First-principles data

Task: estimate the LAK on r2SCAN geometries result for an O atom (of a hydroxyl; neighbours Zn at 2.02 Å (which has 5 O), Zn at 2.14 Å (4 O), In at 2.40 Å (6 O); H at 0.989 Å; 0.99 Å from the defect) at interstitial H (charge -1; as a hydroxyl; nearest metals Zn at 2.4 Å, Zn at 2.4 Å, Zn at 2.5 Å, In at 2.7 Å and Ga at 2.8 Å) in amorphous InGaZnO4 (a-InGaZnO4) (remark: such values missed their lab check; a learned potential made the glass; metals trap two of the electrons, and in HSE06 such forms are almost never as stable as charge +1; includes a lasting rearrangement of the glass).
Answer: ¹⁷O quadrupolar coupling constant C_Q -4.58 MHz and electric-field-gradient (EFG) asymmetry η 0.13

Task: estimate the r²SCAN result for W (Im-3m) (tensile loading in the [221] direction, uniaxial stress state).
Answer: lateral strain ε_lat normal to the plane containing the load axis and [1-10] at 15% longitudinal tensile strain -4.4 %, lateral strain ε_lat normal to the plane containing the load axis and [1-10] at 17.5% longitudinal tensile strain -5.3 %, lateral strain ε_lat normal to the plane containing the load axis and [1-10] at 20% longitudinal tensile strain -6.2 %, lateral strain ε_lat normal to the plane containing the load axis and [1-10] at 22.5% longitudinal tensile strain -7.1 %, lateral strain ε_lat normal to the plane containing the load axis and [1-10] at 25% longitudinal tensile strain -7.9 % and lateral strain ε_lat normal to the plane containing the load axis and [1-10] at 27.5% longitudinal tensile strain -8.8 %